First-principles data

Q: What does hybrid DFT (HSE06) give for LiKO [Cmce]?
A: The calculated smallest valence-to-conduction band gap at the same k-point is 4.008 eV.

Q: What does r²SCAN+SOC give for TlNaTeSe4 [Cm]?
A: The calculated smallest valence-to-conduction band gap at the same k-point is 0.936 eV.

Q: What does DD-r²SCANH give for Al3InPAs3 [Pmm2] (-3% uniaxial strain along [010], other dimensions held)?
A: The calculated smallest valence-to-conduction band gap at the same k-point is 2.046 eV.

Task: estimate the DFT (PBEsol) result for Te2SeSO8 [Cm].
Answer: calculated smallest valence-to-conduction band gap at the same k-point 2.948 eV

Task: estimate the MS1 result for PbCa2Cl6 [C2/m] (on the lattice of Ca2PbBr6).
Answer: calculated smallest valence-to-conduction band gap at the same k-point 4.338 eV

Q: What does M06-SX give for Zn3MgSe2Te2 [P3m1] (on the lattice of CdZn3Se2Te2)?
A: The calculated smallest valence-to-conduction band gap at the same k-point is 1.486 eV.

Task: estimate the DD-RSH-CAM result for S (sulphur) [C2221] (+1.5% biaxial strain in the (001) plane) (remark: doubtful: the k-points may have missed a band edge, or a crossing of bands).
Answer: calculated smallest valence-to-conduction band gap at the same k-point 3.687 eV

Q: What does DFT (r2SCAN) give for Ge5SiN8 [R-3m]?
A: The calculated smallest valence-to-conduction band gap at the same k-point is 2.714 eV.

Task: estimate the TM result for Al2MgSe4 [I-42m] (+1.5% biaxial strain in the (001) plane).
Answer: calculated smallest valence-to-conduction band gap at the same k-point 2.426 eV

Task: estimate the M06-HF result for Y2O2Te (yttrium oxytelluride) [I4/mmm].
Answer: calculated smallest valence-to-conduction band gap at the same k-point 7.894 eV

Q: What does hybrid DFT (HSE06) give for rock-salt PbSe [Fm-3m]?
A: The calculated smallest valence-to-conduction band gap at the same k-point is 0.780 eV.
As measured, it has a smallest direct gap of 0.29 eV (rocksalt, 300 K, direct).

Q: What does rVV10 give for Sn3O4 [P21/c] (-1% uniaxial strain along [001])?
A: The calculated smallest valence-to-conduction band gap at the same k-point is 2.346 eV.